First-principles data

[DFT (r2SCAN)] Al6Ir5Rh [Cmmm, No. 65]: formation energy from the elements = -1.06 eV/atom
[DFT (r2SCAN)] Ag2CoRb3H9 [R-3m, No. 166]: formation energy from the elements = -0.10 eV/atom
[DFT (r2SCAN)] Ni5MgSb [P4/mmm, No. 123]: formation energy from the elements = -0.03 eV/atom
[DFT (r2SCAN)] Pt6Y2Si [C2/m, No. 12]: formation energy from the elements = -1.15 eV/atom
[DFT (r2SCAN)] CuTiGe [P-62m, No. 189]: formation energy from the elements = -0.46 eV/atom
[DFT (r2SCAN)] PdRb2CsF5 [P4/mbm, No. 127]: formation energy from the elements = -2.50 eV/atom
[DFT (r2SCAN)] Cu5Pt4Ni4 [I4/m, No. 87]: formation energy from the elements = -0.09 eV/atom
[DFT (r2SCAN)] ZnPd9Ti2 [P4/mmm, No. 123]: formation energy from the elements = -0.57 eV/atom
[DFT (r2SCAN)] Sn6CuSc2 [Cmmm, No. 65]: formation energy from the elements = -0.28 eV/atom
[DFT (r2SCAN)] TiV5Cr6 [Immm]: formation energy from the elements = 0.04 eV/atom
[DFT (r2SCAN)] PuYbGe2O7 [C2, No. 5]: formation energy from the elements = -2.64 eV/atom
[DFT (r2SCAN)] In4Au3PtBa2 [P-4m2, No. 115]: formation energy from the elements = -0.68 eV/atom
[DFT (r2SCAN)] Ba2PtSn6 [P-3m1]: formation energy from the elements = -0.58 eV/atom
[DFT (r2SCAN)] Sn2Au3Ag2 [P-1, No. 2]: formation energy from the elements = 0.00 eV/atom
[DFT (r2SCAN)] CaCo2B2 [I4/mmm]: formation energy from the elements = -0.35 eV/atom
[r²SCAN+U+rVV10] CoTlBr4 [P-1, No. 2]: formation energy from the elements = -0.55 eV/atom